According to r2SCAN ΔSCF, a Zn atom (neighbours O at 1.90, 1.92 and 1.96 Å; nearest metal Zn at 2.91 Å; 2.24 Å from the defect) at an O vacancy (charge +2; the missing O was bonded to 2 In and 2 Zn; nearest metals In at 2.2 Å, Zn at 2.2 Å, In at 2.3 Å, Zn at 2.8 Å and Zn at 3.4 Å) in amorphous ternary oxide containing indium and zinc in a mole ratio of 1 to 2 (remark: not checked against measurements; a learned potential made the glass; without the cell's charged background, about 0.2 eV higher per unit of positive charge) has a Zn 2p core-level shift (CLS) from the mean Zn binding energy in the pristine film of 0.78 eV. According to HSE06 ΔSCF on r2SCAN geometries, the metal atom (of those within 4 Å) whose 1s level changes most at interstitial H (charge +1) in amorphous ternary oxide containing indium and zinc in a mole ratio of 1 to 5 (remark: not checked against measurements; a learned potential made the glass; without the cell's charged background, about 0.2 eV higher per unit of positive charge; some sites include a lasting rearrangement of the glass) has a Zn 2p BE shift vs. the defect-free film's Zn mean (average of 25 Zn sites) of 0.20 eV, a Zn 2p CLS (min. of 25 Zn sites, site BE minus average Zn BE in the defect-free film) of -0.38 eV, a Zn 2p core-level binding energy shift relative to the Zn average in the defect-free film (maximum over 25 sites where the atom is Zn) of 0.92 eV, a ΔEB(Zn 2p) relative to the Zn average in the defect-free film (mean of the 3 sites coordinated to 3 O) of 0.64 eV and a ΔEB(Zn 2p) relative to the Zn average in the defect-free film (mean of the 21 sites coordinated to 4 O) of 0.15 eV.